DFT results

With HSE06 ΔSCF on r2SCAN geometries, we obtain for a hydroxyl's O at an O vacancy holding two H (charge +2) in amorphous In-Zn mixed oxide with a molar In-to-Zn ratio of 1:2 (remark: a learned potential made the glass) an O 1s binding energy shift scatter (1σ, 7 sites) of 0.40 eV.
With HSE06 ΔSCF on r2SCAN geometries, we obtain for a hydroxyl's O at an O vacancy holding two H (charge +2) in amorphous phase of In-Ga-Zn-O with 2:1:3 cation stoichiometry (remark: a learned potential made the glass; some sites include a lasting rearrangement of the glass) an O 1s binding energy shift scatter (1σ, 7 sites) of 0.40 eV.
With HSE06 ΔSCF on r2SCAN geometries, we obtain for the O atom (of those within 4 Å) whose 1s level changes most at interstitial H (charge -1) in non-crystalline In$_2$O$_3$ (remark: not checked against measurements; a learned potential made the glass; some sites aren't minima in HSE06; some sites include a lasting rearrangement of the glass; most sites probably have a lower form) an O 1s binding energy shift scatter (1σ, 28 sites) of 0.30 eV.
With r2SCAN ΔSCF, we obtain for a hydroxyl's O at interstitial H (charge +1) in amorphous In-Ga-Zn oxide (In:Ga:Zn = 5:1:3) (remark: a learned potential made the glass; some sites aren't minima in HSE06; some sites include a lasting rearrangement of the glass) an O 1s binding energy shift scatter (1σ, 25 sites) of 0.37 eV.
With r2SCAN ΔSCF, we obtain for the O atom (of those within 4 Å) whose 1s level changes most at an O vacancy holding one H (charge -1; with two electrons trapped on metals) in amorphous In-Zn mixed oxide with a molar In-to-Zn ratio of 1:3 (remark: not checked against measurements; a learned potential made the glass; most sites may ionize in a larger cell; some sites aren't minima in HSE06; some sites include a lasting rearrangement of the glass; most sites are probably less stable than at charge +1) an O 1s binding energy shift scatter (1σ, 27 sites) of 0.56 eV.